Computed values

At the HSE06 level, monoclinic ordered In$_{0.75}$Ga$_{0.25}$Se$_{0.25}$S$_{0.75}$ [Pm, no. 6] (-1% biaxial strain in the (001) plane) shows a length of lattice vector a of 5.026 angstrom, a b of 3.874 angstrom, a length of lattice vector c of 10.40 angstrom, a ρ$_{calc}$ of 4.835 g/cm^3, a mean nearest-neighbour (NN) spacing of 2.472 angstrom and a shortest Ga–X distance (X in the first shell) of 2.332 angstrom.

At the r2SCAN level, BaSrTe2 [P4/mmm] (-1% uniaxial strain along [001]) shows a length of lattice vector a of 4.886 angstrom, a length of lattice vector c of 6.832 angstrom, a ρ$_{calc}$ of 4.888 g/cm^3, a mean nearest-neighbour (NN) spacing of 3.416 angstrom, a shortest Sr–X distance (X in the first shell) of 3.416 angstrom and a longest Sr bond length in the first coordination shell of 3.455 angstrom.

At the r2SCAN level, cubic Sc$_2$IrCu [Fm-3m, no. 225] shows a length of lattice vector a of 6.443 angstrom, a ρ$_{calc}$ of 8.583 g/cm^3, a mean nearest-neighbour (NN) spacing of 2.790 angstrom, a shortest Sc–X distance (X in the first shell) of 2.790 angstrom and a longest Sc bond length in the first coordination shell of 2.790 angstrom.

According to r2SCAN, orthorhombic HfNb$_2$Mn [Immm, no. 71] has a length of lattice vector a of 3.204 angstrom, a b of 4.488 angstrom, a length of lattice vector c of 9.397 angstrom, a ρ$_{calc}$ of 10.30 g/cm^3 and a mean nearest-neighbour (NN) spacing of 2.709 angstrom.

At the r2SCAN level, ZnHgTi2O6 [R3] (-1.2% uniaxial strain along [0001]) shows a length of lattice vector a of 5.217 angstrom, a length of lattice vector c of 14.17 angstrom, a ρ$_{calc}$ of 6.825 g/cm^3, a mean nearest-neighbour (NN) spacing of 1.934 angstrom, a shortest Ti–X distance (X in the first shell) of 1.882 angstrom and a longest Ti bond length in the first coordination shell of 2.087 angstrom.

At the r2SCAN level, rhombohedral CdAlSbSe [R3m, no. 160] shows a length of lattice vector a of 4.350 angstrom, a length of lattice vector c of 21.25 angstrom, a ρ$_{calc}$ of 4.868 g/cm^3, a mean nearest-neighbour (NN) spacing of 2.556 angstrom and a mean interatomic distance between antimony and its 4 nearest neighbouring atoms of 2.687 angstrom.

According to r2SCAN, orthorhombic ordered Mg$_{0.25}$Zn$_{0.75}$S$_{0.5}$Se$_{0.5}$ [Amm2, no. 38] has a length of lattice vector a of 3.946 angstrom, a b of 7.940 angstrom, a length of lattice vector c of 11.19 angstrom, a ρ$_{calc}$ of 4.192 g/cm^3 and a mean nearest-neighbour (NN) spacing of 2.392 angstrom.

At the r2SCAN level, La2GaAl2Ge [P-6m2] (-0.5% biaxial strain in the (0001) plane) shows a length of lattice vector a of 4.298 angstrom, a length of lattice vector c of 8.993 angstrom, a ρ$_{calc}$ of 5.473 g/cm^3, a mean nearest-neighbour (NN) spacing of 2.769 angstrom, a shortest Ga–X distance (X in the first shell) of 2.481 angstrom and a longest Ga bond length in the first coordination shell of 2.481 angstrom.

According to r2SCAN, tetragonal Sc$_3$RuAl$_2$ [P4/mmm, no. 123] has a length of lattice vector a of 3.309 angstrom, a length of lattice vector c of 10.02 angstrom, a ρ$_{calc}$ of 4.387 g/cm^3, a mean nearest-neighbour (NN) spacing of 2.850 angstrom and a mean interatomic distance between scandium and its 14 nearest neighbouring atoms of 3.066 angstrom.

At the r2SCAN level, tetragonal CuIn$_2$PS$_2$ [I-4m2, no. 119] shows a length of lattice vector a of 4.040 angstrom, a length of lattice vector c of 16.70 angstrom, a ρ$_{calc}$ of 4.731 g/cm^3 and a mean nearest-neighbour (NN) spacing of 2.424 angstrom.

At the PBEsol level, Zr4W [P-1] shows a length of lattice vector a of 3.392 angstrom, a b of 5.771 angstrom, a length of lattice vector c of 5.773 angstrom, a ρ$_{calc}$ of 8.818 g/cm^3, a mean nearest-neighbour (NN) spacing of 2.831 angstrom and a mean interatomic distance between tungsten and its 8 nearest neighbouring atoms of 2.833 angstrom.

According to r2SCAN, BaMgHg2Al2 [P-3m1] has a length of lattice vector a of 4.625 angstrom, a length of lattice vector c of 8.081 angstrom, a ρ$_{calc}$ of 6.842 g/cm^3 and a mean nearest-neighbour (NN) spacing of 2.902 angstrom.

According to r2SCAN, orthorhombic Ga$_2$AlBP$_4$ [Amm2, no. 38] (-3% uniaxial strain along [010]) has a length of lattice vector a of 3.704 angstrom, a b of 7.218 angstrom, a length of lattice vector c of 10.64 angstrom, a ρ$_{calc}$ of 3.514 g/cm^3, a mean nearest-neighbour (NN) spacing of 2.165 angstrom and a shortest Ga–X distance (X in the first shell) of 2.264 angstrom.

According to r2SCAN, tetragonal Ba$_2$SnBi [P4/mmm, no. 123] has a length of lattice vector a of 5.557 angstrom, a length of lattice vector c of 4.908 angstrom, a ρ$_{calc}$ of 6.601 g/cm^3, a mean nearest-neighbour (NN) spacing of 3.707 angstrom and a mean interatomic distance between barium and its 12 nearest neighbouring atoms of 3.781 angstrom.

According to r²SCAN+D3(BJ), monoclinic ordered Zr$_{0.75}$Ti$_{0.25}$Se$_{0.5}$Te$_{1.5}$ [P2/m, no. 10] (+2% biaxial strain in the (001) plane) has a length of lattice vector a of 9.610 angstrom, a b of 3.960 angstrom, a length of lattice vector c of 9.395 angstrom, a ρ$_{calc}$ of 5.782 g/cm^3, a mean nearest-neighbour (NN) spacing of 2.769 angstrom and a shortest Se–X distance (X in the first shell) of 2.689 angstrom.

According to r2SCAN, tetragonal Zr$_4$TiGa [P4/mmm, no. 123] has a length of lattice vector a of 3.128 angstrom, a length of lattice vector c of 12.80 angstrom, a ρ$_{calc}$ of 6.397 g/cm^3, a mean nearest-neighbour (NN) spacing of 2.988 angstrom and a mean interatomic distance between titanium and its 12 nearest neighbouring atoms of 3.065 angstrom.

At the r2SCAN level, tetragonal Au$_5$Cu [P4/mmm, no. 123] shows a length of lattice vector a of 2.934 angstrom, a length of lattice vector c of 11.53 angstrom, a ρ$_{calc}$ of 17.54 g/cm^3 and a mean nearest-neighbour (NN) spacing of 2.785 angstrom.

According to r2SCAN, trigonal TiWN [P31m, no. 157] has a length of lattice vector a of 5.113 angstrom, a length of lattice vector c of 4.784 angstrom, a ρ$_{calc}$ of 11.30 g/cm^3 and a mean nearest-neighbour (NN) spacing of 2.070 angstrom.

According to r2SCAN, hexagonal AgF$_2$H [P6$_3$/mmc, no. 194] (remark: doubtful: two programs disagree under PBEsol) has a length of lattice vector a of 3.712 angstrom and a length of lattice vector c of 9.371 angstrom.

Experimentally, InS (Pnnm) has a density of 5.18 g/cm³. According to r²SCAN+rVV10, InS [R-3m] has a length of lattice vector a of 3.874 angstrom, a length of lattice vector c of 24.41 angstrom, a ρ$_{calc}$ of 4.612 g/cm^3 and a mean nearest-neighbour (NN) spacing of 2.524 angstrom.

According to r2SCAN, tetragonal Cr$_2$IrAu$_5$ [I4/mmm, no. 139] has a length of lattice vector a of 5.688 angstrom, a length of lattice vector c of 8.071 angstrom, a ρ$_{calc}$ of 16.29 g/cm^3 and a mean nearest-neighbour (NN) spacing of 2.844 angstrom.

At the HSE06 level, rhombohedral ordered CdS$_{0.25}$Se$_{0.25}$Te$_{0.5}$ [R3m, no. 160] (+0.5% biaxial strain in the (0001) plane) shows a length of lattice vector a of 4.467 angstrom, a length of lattice vector c of 43.48 angstrom, a ρ$_{calc}$ of 5.409 g/cm^3, a mean nearest-neighbour (NN) spacing of 2.683 angstrom, a shortest Se–X distance (X in the first shell) of 2.654 angstrom and a longest Se bond length in the first coordination shell of 2.703 angstrom.

According to PBEsol, tetragonal V$_2$MoAl [P4$_2$/mmc, no. 131] has a length of lattice vector a of 4.762 angstrom, a length of lattice vector c of 4.920 angstrom, a ρ$_{calc}$ of 6.692 g/cm^3 and a mean nearest-neighbour (NN) spacing of 2.449 angstrom.

At the r2SCAN level, Y2CN2O2 [P-3m1] (+3% biaxial strain in the (0001) plane) shows a length of lattice vector a of 3.818 angstrom, a length of lattice vector c of 8.016 angstrom, a ρ$_{calc}$ of 4.100 g/cm^3, a mean nearest-neighbour (NN) spacing of 1.811 angstrom, a shortest C–X distance (X in the first shell) of 1.231 angstrom and a longest C bond length in the first coordination shell of 1.231 angstrom.

Measurements on unstrained SiC (15R, R3m) find a = 3.079 Å and a density of 3.21 g/cm³. According to HSE06, 15R-SiC [R3m, no. 160] (+1.6% biaxial strain in the (11-20) plane) has a length of lattice vector a of 3.107 angstrom, a length of lattice vector c of 38.31 angstrom, a ρ$_{calc}$ of 3.152 g/cm^3, a mean nearest-neighbour (NN) spacing of 1.891 angstrom, a shortest Si–X distance (X in the first shell) of 1.890 angstrom and a longest Si bond length in the first coordination shell of 1.917 angstrom.

At the r2SCAN level, rhombohedral SrAlInSnO$_6$ [R3, no. 146] (+1% biaxial strain in the (11-20) plane) shows a length of lattice vector a of 5.345 angstrom, a length of lattice vector c of 17.89 angstrom, a ρ$_{calc}$ of 5.035 g/cm^3, a mean nearest-neighbour (NN) spacing of 2.039 angstrom, a shortest In–X distance (X in the first shell) of 2.102 angstrom and a longest In bond length in the first coordination shell of 2.278 angstrom.

According to r2SCAN, tetragonal Hf$_4$PtCu [P4/mmm, no. 123] has a length of lattice vector a of 3.245 angstrom, a length of lattice vector c of 10.81 angstrom, a ρ$_{calc}$ of 14.19 g/cm^3 and a mean nearest-neighbour (NN) spacing of 2.851 angstrom.

According to r2SCAN, monoclinic Ga$_2$SSe$_2$ [Cm, no. 8] has a length of lattice vector a of 12.71 angstrom, a b of 3.778 angstrom, a length of lattice vector c of 5.525 angstrom, a ρ$_{calc}$ of 4.548 g/cm^3, a mean nearest-neighbour (NN) spacing of 2.349 angstrom and a conventional unit-cell parameter β of 115.0 deg.

In the lab, unstrained BaS3 (P-421m) shows a density of 3.94 g/cm³. At the r2SCAN level, BaS3 [Aea2] (-2.4% uniaxial strain along [010]) shows a length of lattice vector a of 7.124 angstrom, a b of 8.423 angstrom, a length of lattice vector c of 7.635 angstrom, a ρ$_{calc}$ of 3.386 g/cm^3, a mean nearest-neighbour (NN) spacing of 2.344 angstrom and a shortest Ba–X distance (X in the first shell) of 3.136 angstrom.

At the PBEsol level, tetragonal SrAuCuGe$_2$ [I-4m2, no. 119] (+1.5% biaxial strain in the (001) plane) shows a length of lattice vector a of 4.404 angstrom, a length of lattice vector c of 10.23 angstrom, a ρ$_{calc}$ of 8.256 g/cm^3, a mean nearest-neighbour (NN) spacing of 2.705 angstrom, a shortest Sr–X distance (X in the first shell) of 3.361 angstrom and a longest Sr bond length in the first coordination shell of 3.375 angstrom.

According to r2SCAN, cubic Rb$_3$OI [Pm-3m, no. 221] has a length of lattice vector a of 5.576 angstrom, a ρ$_{calc}$ of 3.824 g/cm^3 and a mean nearest-neighbour (NN) spacing of 3.019 angstrom.

At the HSE06 level, tetragonal ordered KLiS$_{0.5}$Te$_{0.5}$ [P4mm, no. 99] shows a length of lattice vector a of 4.562 angstrom, a length of lattice vector c of 7.409 angstrom, a ρ$_{calc}$ of 2.711 g/cm^3, a mean nearest-neighbour (NN) spacing of 2.865 angstrom and a mean interatomic distance between sulfur and its 4 nearest neighbouring atoms of 2.609 angstrom.